Simulation summary

* gaseous InCl3(PMe3), name: trichloro(trimethylphosphine)indium: PBE0-D3(BJ)//ωB97X-D3(BJ) (remark: not checked against measurements) vertical ionization energy 9.56 eV, adiabatic ionization energy (the cation is in loosely held pieces) 8.74 eV, adiabatic electron affinity 1.32 eV, anion vertical detachment energy 2.66 eV
* gaseous Se(OMe), name: methoxoselenium: ωB97M-V//ωB97X-D3(BJ) (remark: not checked against measurements) vertical ionization energy 8.92 eV, adiabatic ionization energy 8.74 eV, vertical electron affinity 1.59 eV, adiabatic electron affinity 1.81 eV, anion vertical detachment energy 1.94 eV
* gaseous SiBr(OMe)3, name: bromotrimethoxysilane: PBE0-D3(BJ)//ωB97X-D3(BJ) (remark: not checked against measurements) vertical ionization energy 10.07 eV, adiabatic ionization energy 9.62 eV
* gaseous SnH3I, name: trihydridoiodotin: r²SCAN-D4//ωB97X-D3(BJ) (remark: not checked against measurements) vertical ionization energy 9.40 eV, adiabatic ionization energy 9.14 eV, adiabatic electron affinity 1.07 eV
* gaseous Co(tmeda), name: (tetramethylethylenediamine)cobalt: r²SCAN-D4//ωB97X-D3(BJ) (remark: not checked against measurements; a ground state's spin is unsure; not a one-electron transition, so may not be a spectrum's first strong band) vertical ionization energy 4.87 eV
* gaseous ZrCl(NH2)2, name: diamidochlorozirconium: PBE0-D3(BJ)//ωB97X-D3(BJ) (remark: not checked against measurements) vertical ionization energy 6.53 eV, adiabatic ionization energy 6.41 eV, vertical electron affinity 0.24 eV, adiabatic electron affinity 0.35 eV, anion vertical detachment energy 0.49 eV
* gaseous SiCl2(AsH3), name: (arsine)dichlorosilicon: PBE0-D3(BJ)//ωB97X-D3(BJ) (remark: not checked against measurements) vertical ionization energy 8.50 eV, adiabatic ionization energy 7.76 eV, adiabatic electron affinity (the anion is in loosely held pieces) 1.22 eV, anion vertical detachment energy (the anion is in loosely held pieces) 1.68 eV
* gaseous MoCl5, name: molybdenum pentachloride: B2GP-PLYP-D3(BJ)//ωB97X-D3(BJ) (remark: not checked against measurements) vertical ionization energy 8.86 eV, adiabatic ionization energy 8.88 eV, vertical electron affinity 3.60 eV, adiabatic electron affinity 3.98 eV, anion vertical detachment energy 4.07 eV
* gaseous GaI2, name: gallium diiodide: r²SCAN-D4//ωB97X-D3(BJ) (remark: not checked against measurements) vertical ionization energy 8.28 eV, adiabatic ionization energy 7.50 eV, adiabatic electron affinity 3.03 eV
* gaseous AlHEt, name: ethylhydridoaluminium: r²SCAN-D4//ωB97X-D3(BJ) (remark: not checked against measurements) vertical ionization energy 7.40 eV, vertical electron affinity 0.52 eV, adiabatic electron affinity 0.85 eV, anion vertical detachment energy 1.08 eV
* gaseous tBuCl, name: tert-butyl chloride: B2GP-PLYP-D3(BJ)//ωB97X-D3(BJ) vertical ionization energy 10.64 eV
* gaseous W(CO)5(OH2), name: aquapentacarbonyltungsten: r²SCAN-D4//ωB97X-D3(BJ) (remark: not checked against measurements) vertical ionization energy 7.93 eV, adiabatic ionization energy 7.78 eV, vertical electron affinity 1.16 eV, adiabatic electron affinity (the anion is in loosely held pieces) 1.71 eV, anion vertical detachment energy (the anion is in loosely held pieces) 2.76 eV
* gaseous MoF2, name: molybdenum difluoride: B2GP-PLYP-D3(BJ)//ωB97X-D3(BJ) (remark: not checked against measurements) vertical ionization energy 8.90 eV, adiabatic ionization energy 8.75 eV
* gaseous GaMe2(CH2SiMe3), name: dimethyl(trimethylsilylmethyl)gallium: B2GP-PLYP-D3(BJ)//ωB97X-D3(BJ) vertical ionization energy 8.96 eV
* gaseous ZrF2Cl, name: chlorodifluorozirconium: ωB97M-V//ωB97X-D3(BJ) vertical ionization energy 8.15 eV
* gaseous AlMe3(CO), name: carbonyltrimethylaluminium: PBE0-D3(BJ)//ωB97X-D3(BJ) (remark: not checked against measurements) vertical ionization energy 9.23 eV, adiabatic ionization energy 8.44 eV, adiabatic electron affinity 0.70 eV, anion vertical detachment energy 1.63 eV
* gaseous IrCp(CO)2, name: dicarbonyl(cyclopentadienyl)iridium: PBE0-D3(BJ)//ωB97X-D3(BJ) (remark: not checked against measurements) vertical ionization energy 7.66 eV, adiabatic ionization energy 7.45 eV, adiabatic electron affinity 0.25 eV, anion vertical detachment energy 1.31 eV
* gaseous Mo(CO)(NH3), name: ammine(carbonyl)molybdenum: ωB97M-V//ωB97X-D3(BJ) (remark: not checked against measurements) vertical ionization energy 5.59 eV, adiabatic ionization energy 5.25 eV
* gaseous Al(CH2tBu)Cl2, name: dichloro(neopentyl)aluminium: r²SCAN-D4//ωB97X-D3(BJ) (remark: this method's mean absolute error is over its lab check's limit) vertical ionization energy 9.63 eV
* gaseous YCl3(CO), name: carbonyltrichloroyttrium: CCSD(T)//ωB97X-D3(BJ) (remark: not checked against measurements) vertical ionization energy 11.40 eV, adiabatic ionization energy 10.48 eV, vertical electron affinity 0.66 eV, adiabatic electron affinity 1.75 eV, anion vertical detachment energy 2.45 eV
* gaseous Ti(OMe)3(SMe), name: (methanethiolato)trimethoxotitanium: B2GP-PLYP-D3(BJ)//ωB97X-D3(BJ) (remark: not checked against measurements) vertical ionization energy 8.20 eV, adiabatic ionization energy 7.66 eV, adiabatic electron affinity 0.64 eV, anion vertical detachment energy 1.26 eV
* gaseous Hf(NMe2)2(OH)2, name: bis(dimethylamido)dihydroxohafnium: B2GP-PLYP-D3(BJ)//ωB97X-D3(BJ) (remark: not checked against measurements) vertical ionization energy 7.56 eV, adiabatic ionization energy 7.08 eV
* gaseous Fe(CO)3(CNMe), name: tricarbonyl(methyl isocyanide)iron: ωB97M-V//ωB97X-D3(BJ) (remark: not checked against measurements; a ground state's spin is unsure) vertical ionization energy 6.83 eV, adiabatic ionization energy 6.15 eV, adiabatic electron affinity 1.32 eV
* gaseous SiHFClBr, name: bromochlorofluorosilane: ωB97M-V//ωB97X-D3(BJ) vertical ionization energy 11.37 eV, adiabatic ionization energy 10.93 eV
* gaseous RuF3(NH2), name: amidotrifluororuthenium: PBE0-D3(BJ)//ωB97X-D3(BJ) (remark: not checked against measurements; a ground state's spin is unsure) vertical ionization energy 10.31 eV, adiabatic ionization energy 9.64 eV, vertical electron affinity 3.13 eV, adiabatic electron affinity 3.28 eV
* gaseous Ru(O)H, name: hydridooxoruthenium: CCSD(T)//ωB97X-D3(BJ) (remark: not checked against measurements) vertical ionization energy 8.99 eV, vertical electron affinity 1.40 eV
* gaseous ZrCl3(OSiH3), name: trichloro(siloxo)zirconium: ωB97M-V//ωB97X-D3(BJ) (remark: not checked against measurements) vertical ionization energy 11.63 eV, adiabatic ionization energy 10.88 eV, vertical electron affinity 0.53 eV, adiabatic electron affinity 1.32 eV, anion vertical detachment energy 2.19 eV
* gaseous Y(OH)2, name: dihydroxoyttrium: CCSD(T)//ωB97X-D3(BJ) (remark: not checked against measurements) vertical ionization energy 5.76 eV, adiabatic ionization energy 5.71 eV, vertical electron affinity 0.84 eV, adiabatic electron affinity 0.91 eV, anion vertical detachment energy 0.91 eV
* gaseous CuCp(N2), name: (cyclopentadienyl)(dinitrogen)copper: r²SCAN-D4//ωB97X-D3(BJ) (remark: not checked against measurements) vertical ionization energy 7.76 eV
* gaseous SnH2(OH)2, name: dihydridodihydroxotin: B2GP-PLYP-D3(BJ)//ωB97X-D3(BJ) (remark: not checked against measurements) vertical ionization energy 11.12 eV, adiabatic ionization energy 10.20 eV, adiabatic electron affinity 0.15 eV, anion vertical detachment energy 1.64 eV
* gaseous Sb(vinyl)2, name: divinylantimony: CCSD(T)//ωB97X-D3(BJ) (remark: not checked against measurements) vertical ionization energy 7.21 eV, adiabatic ionization energy 7.21 eV, vertical electron affinity 1.20 eV, adiabatic electron affinity 1.35 eV, anion vertical detachment energy 1.32 eV
* gaseous Ti(OMe)3, name: trimethoxotitanium: B2GP-PLYP-D3(BJ)//ωB97X-D3(BJ) (remark: not checked against measurements) vertical ionization energy 6.64 eV, adiabatic ionization energy 6.43 eV